Calculated properties

r²SCAN on r²SCAN+rVV10 geometries predicts that a surface Si atom (bonded to H and 2 Si, and to C of the adsorbate; 0.1 Å above the adsorbate-free surface's top heavy atom; one of 2 alike) beside reacted C2H2 (inserted into a surface Si-Si bond) on H–Si(100)(2×1) with one Si–H bond per dimer atom (coverage 0.85 × 10¹⁴ cm⁻²) (remark: other products may be lower) has an initial-state Bader charge of Si (no core hole) of 1.35 e and a net Bader charge of the core-ionized silicon atom, core-hole charge included of 0.09 e.
r²SCAN on r²SCAN+rVV10 geometries predicts that a surface Si atom (bonded to 3 Co, and to N of the adsorbate; 0.1 Å above the adsorbate-free surface's top heavy atom) beside intact adsorbed SiH3(NEt2) on bare CoSi2(111), ending in a Si-Co-Si trilayer (coverage 0.91 per nm²) (remark: at best metastable, as a reacted form is lower) has an initial-state Bader charge of Si (no core hole) of 0.80 e and a net Bader charge of the core-ionized silicon atom, core-hole charge included of -0.02 e.
r²SCAN on r²SCAN+rVV10 geometries predicts that a surface Si atom (bonded to 3 O, and to S of the adsorbate; 1.2 Å below the adsorbate-free surface's top heavy atom) beside adsorbed atomic S on α-cristobalite SiO₂(101) with 4.9 Q³ silanols/nm² (coverage 0.61 × 10¹⁴ cm⁻²) (remark: at best metastable, as a reacted form is lower; a bond of the surface opens) has an initial-state Bader charge of Si (no core hole) of 3.09 e and a net Bader charge of the core-ionized silicon atom, core-hole charge included of 2.86 e.
r²SCAN on r²SCAN+rVV10 geometries gives a Si atom (bonded to 3 H and N; one of 2 alike) of intact adsorbed trisilylamine on clean C54 TiSi₂(001) surface (coverage 0.64 × 10¹⁴ cm⁻²) (remark: the thin slab distorts; the surface is metastable, as it has a lower form; at best metastable, as a reacted form is lower; a bond of the surface opens) an initial-state Bader charge of Si (no core hole) of 2.72 e, a net Bader charge of the core-ionized silicon atom, core-hole charge included of 1.93 e and an adsorbate Bader electron gain in the core-hole state (overstates charge transfer) of 0.61.
DFT (r2SCAN) predicts that C on O's site next to Si on Hf's site in monoclinic HfO2 in P21/c (charge -2, on the O site with 4 Hf at 2.14 to 2.25 Å, atom: Si with 3 O at 1.67 to 1.80 Å and 1 C at 1.84 Å, part of the defect) has a ground-state partial charge on silicon from Bader analysis of 2.95 e.
DFT (r2SCAN) predicts that P on Si's site next to a vacancy of N in beta-Si3N4 in P63/m (charge 0, on the N site with 3 Si at 1.73 to 1.74 Å, atom: Si with 3 N at 1.75 to 1.80 Å, 1.6 Å from the defect) (remark: the vacancy's electrons may be shared out unevenly) has a ground-state partial charge on silicon from Bader analysis of 2.23 e and a Δq_Bader(Si) relative to the pristine bulk of -0.85 e.
r²SCAN on r²SCAN+rVV10 geometries predicts that a Si atom (in Cl2Si; bonded to 2 Cl, and to O and Ru of the surface) of reacted SiCl4 (split into Cl2Si (on O and Ru) and 2 × Cl (on Ru)) on (2×2)-O_hcp/Ru(0001) at θ_O = 0.25 (coverage 0.99 × 10¹⁴ cm⁻²) (remark: other products may be lower) has an initial-state Bader charge of Si (no core hole) of 2.26 e, a net Bader charge of the core-ionized silicon atom, core-hole charge included of 1.65 e and an adsorbate Bader electron gain in the core-hole state (overstates charge transfer) of 1.20.
DFT (r2SCAN) predicts that an oxygen divacancy in sinoite (Si₂N₂O) (in the q = -2 charge state) (remark: the vacancy's electrons may be shared out unevenly) has a Si Bader charge (one atom, 1.6 Å from the defect center) of 1.91 e, a Si Bader charge (one atom, 1.7 Å from the defect center) of 1.98 e, a Si Bader charge (one atom, 1.9 Å from the defect center) of 2.04 e, a N Bader charge (one atom, 2.0 Å from the defect center) of -2.32 e, a Si Bader charge (one atom, 2.0 Å from the defect center) of 2.03 e and a N Bader charge (one atom, 2.1 Å from the defect center) of -2.35 e.
DFT (r2SCAN) predicts that F in an interstitial position complexed with F in an interstitial position in 4H-SiC (polytype 4H, total charge Q = 0) has a Si Bader charge (one atom, 1.4 Å from the defect center) of 2.85 e, a C Bader charge (one atom, 1.7 Å from the defect center) of -1.56 e, a Si Bader charge (one atom, 2.2 Å from the defect center) of 2.81 e, an avg. Bader charge (2 C sites, 2.4 Å from defect center) of -2.71 e, a 3-atom average QTAIM charge for the lower-valued of 2 kinds of Si site 2.8 Å from the defect centre of 2.73 e and a Si QTAIM charge (single atom, 2.8 Å from the defect centre, higher-valued of 2 site types there) of 2.76 e.
r²SCAN on r²SCAN+rVV10 geometries predicts that a surface Si atom (bonded to 4 Ni and Si, and to Br of the adsorbate; 0.1 Å above the adsorbate-free surface's top heavy atom) beside reacted HBr (split into Br (on Si) and H (on Si)) on bare NiSi(010), in the setting Pnma, whose b is the shortest axis (coverage 0.89 per nm²) (remark: the thin slab distorts; the surface is metastable, as it has a lower form; other products may be lower) has an initial-state Bader charge of Si (no core hole) of 0.78 e and a net Bader charge of the core-ionized silicon atom, core-hole charge included of -0.08 e.
r²SCAN on r²SCAN+rVV10 geometries predicts that a Si atom (in ClH2Si; bonded to 2 H and Cl, and to Si of the surface) of the adsorbed product of the step Si-H* + SiH2Cl2 → Si-SiH2Cl* + HCl on hydrogen-passivated Si₀.₅Ge₀.₅(100)-2×1 surface (one H on each dimer atom) (coverage 0.82 × 10¹⁴ cm⁻²) (remark: one random arrangement of the alloy; the product may have lower forms) has an initial-state Bader charge of Si (no core hole) of 1.88 e, a net Bader charge of the core-ionized silicon atom, core-hole charge included of 1.02 e and an adsorbate Bader electron gain in the core-hole state (overstates charge transfer) of 0.74.
DFT (r2SCAN) gives vacancy-mediated migration of Si in RuAl in Pm3̄m, no. 221 (replacing aluminum, with an aluminum-site vacancy as its partner) (remark: a structure wasn't relaxed in its final electronic state) a Bader charge on Si at the saddle point of 0.57 e, a local magnetic moment on Si in the transition state of 0.0 μB, a relaxation volume ΔV_rel at the transition state of -0.9 Å³, a minimum Si-Ru distance at the transition state of 2.50 Å and a minimum Si-Al distance at the transition state of 2.96 Å.